formula & space group & system & method & remark & result \\
\hline
HfO$_2$/SiO$_2$ on s-Si$_{0.75}$Ge$_{0.25}$(001) (pseudomorphic to Si) & - & Si atom (bonded to 3 Si at 2.36 Å and 1 Ge at 2.44 Å; 3.8 Å from the defect's centre; 7.4 Å into the Si0.75Ge0.25 from the Si0.75Ge0.25/SiO2 interface at the channel's upper face) at a Si vacancy (charge -2; 7.3 Å into the Si0.75Ge0.25 from the Si0.75Ge0.25/SiO2 interface at the channel's upper face) in a stack & r²SCAN ΔSCF on HSE06 geometries & atoms' shifts narrowly missed their lab check; one small model of the interface; the alloy is an ordered stand-in; an unsure alignment; the frozen core made Si's shifts 12% too large in test molecules & Si 2p binding energy shift referenced to the average in the interior of defect-free Si$_{0.75}$Ge$_{0.25}$ -0.79 eV \\
gas-phase reaction Rh(hfac)(CO)$_2$ + N$_2$H$_4$ → Rh(NH$_2$NH)(CO)$_2$ + Hhfac & - & Hhfac: hexafluoroacetylacetone (enol), hfac: hexafluoroacetylacetonate & ωB97X-D3(BJ) & - & length of the new rhodium–nitrogen bond in the first reaction product 2.01 Å; Mayer bond index for the Rh-N bond formed in the first product 1.17; net atomic charge of Rh in the first product by Hirshfeld partitioning 0.15 e; H-O distance (new bond, second product) 0.99 Å; Mayer bond order of the second product's new hydrogen–oxygen bond 0.88 \\
o-phase Hf$_{0.5}$Zr$_{0.5}$O$_2$(100) on an amorphous SiO$_2$ layer & - & Si atom (bonded to 4 O at 1.56 to 1.69 Å; 2.9 Å from the defect's centre; 1.0 Å into the amorphous SiO2 from the interface) at an O vacancy with added Cl (charge +1; 0.1 Å into the amorphous SiO2 from the interface) in a stack & HSE & one small model of the interface; the alloy is an ordered stand-in & ground-state intrinsic atomic orbital (IAO) charge on the silicon atom 1.75 e \\
β-Si$_3$N$_4$ & - & $\mathrm{Os_{Si}}$, charge -1, spin 1/2, about Cs symmetry, nucleus: Os with 5 N at 1.89 to 2.46 Å, part of the defect and with the most spin & HSE & transition-metal guests' couplings missed their lab check; much of the isotropic part may be the PAW potential's error; the PAW potential made test molecules' isotropic parts too large; the orbital term is left out, and may be large; the isotropic part lacks core polarization; in a test radical the isotropic part was over 25% off the all-electron value & ¹⁸⁹Os HFC constant a$_{iso}$ -144 MHz \\
Sc–O bond cleavage by HCl in the scandium silicate cluster model Sc(OH)$_2$(H$_2$O)-OSi(OH)$_3$ in aqueous solution & - & 3 extra explicit H2O, [preassociated etchant] = 1 M, via initial coordination of the entering group to the metal & r²SCAN-D4/SMD//B3LYP-D4 & this method missed its lab check; includes the metal's uptake of water; the metal may hold too few waters; forms with a further bridge, which can be much lower, were left out & ΔG of the product complex vs. separated reactants (25 °C) -69.4 kJ mol⁻¹ \\
zinc-blende ZnS & F-43m & vacancy of S, net spin 0 μB at charge +2 and 1 μB at charge +1 & HSE & one charge is never the lowest (negative U); from an extrapolated curve; such barriers missed their lab check, and real ones can be far lower & classical electron capture barrier at charge +2 from the configuration coordinate diagram 0.06 eV; classical barrier for hole capture at charge state +1 (configuration-coordinate diagram) 0.20 eV \\
ordered Ga$_{0.5}$Al$_{0.5}$Sb & P$\bar{4}$m2 & $\mathrm{Fe_{i}}$, ordered phase of the alloy & r²SCAN+rVV10 & - & shortest Fe–Ga bond length, q = +1 2.62 Å \\
bare W(110) & - & band of the antisymmetric deformation of CH3 bonded to C (2 modes per cell) at the reacting site after the step EtSH → SEt* + H* (EtSH dissociates at a bond to H), 1.1 nm² cell & rev-vdW-DF2 & such values missed their lab check in r2SCAN+rVV10; the product may have lower forms & harmonic freq. (intensity-weighted avg.) 1435 cm^-1 \\
O$_2$* → 2 O* on Cp-precovered Rh(211) (1.7 Cp/nm²) & - & 1.78 nm² surface supercell & r²SCAN+rVV10//rev-vdW-DF2 & the same calculation in rev-vdW-DF2 missed its lab check on clean surfaces' barriers; it may split as it lands; the search may have missed a lower arrangement of the layer; the slab's lower magnetic state isn't used & barrier height from the adsorbed reactant to the transition state 0.29 eV \\
scission by aqueous OH⁻ of the Sn–N bond in a SnF$_3$-NHSn(OH)$_3$ cluster modeling the oxidized surface of tin nitride & - & with 3 extra water molecules treated explicitly, 1 mol L⁻¹ etchant, via hydrolysis & LC-ωPBE-D3(BJ)/SMD//B3LYP-D4 & this method missed its lab check; no saddle was found, so a constrained structure stands in for it; includes the metal's uptake of water; the metal may hold too few waters; forms with a further bridge, which can be much lower, were left out & ΔG‡ (Sn–N cleavage, 25 °C, vs. separated reactants) -148.0 kJ mol⁻¹ \\
reaction Ni(CH2CHCH)* → Ni* + CH2CHCH* on Ni-terminated δ-Ni2Si(100) (axes b < a < c) precovered with 8.6 SiCl per nm² & - & 1.05 nm² surface supercell & r²SCAN+rVV10//rev-vdW-DF2 & the same calculation in rev-vdW-DF2 missed its lab check on clean surfaces' barriers; the layer has a lower arrangement that the search missed; the barrier may be far too high, as the path may not begin at the reactant's lowest pose; the saddle has no imaginary mode on a rigid slab; the layer rearranges into a higher form than its reference, and a lower one may exist & transition-state destabilization relative to the clean surface, both energies referenced to the gas (positive = less stable) 3.35 eV \\
diamond-cubic Ge & Fd$\bar{3}$m & $\mathrm{As_{Ge}}$–$\mathrm{P_{Ge}}$ pair, spin magnetic moments of 1 and 0 μB in charge states +1 and 0, respectively, metastable in charge state 0 & HISS + one-dimensional multiphonon theory with HSE06 coupling & the pair isn't bound at some charges; such values missed their lab check badly, and real capture can be far faster & direct nonradiative multiphonon hole capture cross section at room temperature, initial charge state 0 1.9e-17 cm² \\